Within DFT-r2SCAN, an O atom (bonded to 3 In; 2.97 Å from the defect) at interstitial H (charge +1; as a hydroxyl; nearest metals Zn at 2.5 Å, In at 2.6 Å, In at 2.9 Å, In at 3.1 Å and Ga at 3.2 Å) in a-InGaZnO (In:Ga:Zn = 4:2:3) (remark: not checked against measurements; a learned potential made the glass; without the cell's charged background, about 0.2 eV higher per unit of positive charge; with the core hole its sign may differ) is found to have an initial-state O 1s core-level shift (CLS) from the mean O binding energy in the defect-free film of 0.25 eV and a change in the atom's initial-state O 1s binding energy on introducing the defect of 0.30 eV. An O atom (bonded to 2 In, 1 Ga and 1 Zn; 3.48 Å from the defect) at an O vacancy (charge 0; the missing O was bonded to 1 In, 1 Ga and 2 Zn; nearest metals Ga at 1.8 Å, Zn at 1.9 Å, Zn at 2.4 Å, In at 2.5 Å and In at 3.4 Å) in a-InGaZnO (In:Ga:Zn = 3:1:2) was studied in DFT-r2SCAN (remark: not checked against measurements; a learned potential made the glass; with the core hole its sign may differ), where its initial-state O 1s core-level shift (CLS) from the mean O binding energy in the defect-free film equals 0.37 eV and its change in the atom's initial-state O 1s binding energy on introducing the defect equals -0.09 eV. Within DFT-r2SCAN, an O atom (bonded to 1 In and 2 Ga; 3.73 Å from the defect) at interstitial H (charge +1; as a hydroxyl; nearest metals Zn at 2.4 Å, Zn at 2.5 Å, In at 2.6 Å, In at 2.8 Å and Ga at 3.3 Å) in amorphous InGaZnO4 (cooled at 3 K/ps) (remark: not checked against measurements; a learned potential made the glass; without the cell's charged background, about 0.2 eV higher per unit of positive charge; with the core hole its sign may differ) is found to have an initial-state O 1s core-level shift (CLS) from the mean O binding energy in the defect-free film of 0.12 eV and a change in the atom's initial-state O 1s binding energy on introducing the defect of 0.18 eV. An O atom (bonded to 3 In and 1 Ga; 3.07 Å from the defect) at interstitial H (charge -1; as a hydroxyl; nearest metals In at 2.7 Å, In at 2.8 Å, In at 2.9 Å, Ga at 2.9 Å and Ga at 2.9 Å) in amorphous In-Ga-Zn oxide (In:Ga:Zn = 2:1:1) was studied in DFT-r2SCAN (remark: not checked against measurements; a learned potential made the glass; metals trap two of the electrons, and in HSE06 such forms are almost never as stable as charge +1; includes a lasting rearrangement of the glass; without the cell's charged background, about 0.2 eV higher per unit of positive charge; with the core hole its sign may differ), where its initial-state O 1s core-level shift (CLS) from the mean O binding energy in the defect-free film equals 0.37 eV and its change in the atom's initial-state O 1s binding energy on introducing the defect equals -0.01 eV.